Calculated properties

Calculations on Cu2InAlSe3S in P1 with DFT-PBEsol yield a compression modulus of 71 GPa.

Calculations on BaAg2SiSTe3 in No. 8 with MACE-MPA-0 (machine-learned potential) (remark: without LO-TO splitting) yield a highest optical phonon frequency at Γ of 450 cm⁻¹.

Calculations on La2TeS in R3m with HISS (remark: doubtful: the average over energy may be far from the value at the Fermi level itself, and can even change the other way) yield a density of electronic states g(E) within roughly 0.2 eV on either side of the Fermi level of 0.094 states/eV per atom.

Calculations on TiNiIn in No. 189 with DFT (LDA) yield a theoretical band gap of 0.00 eV.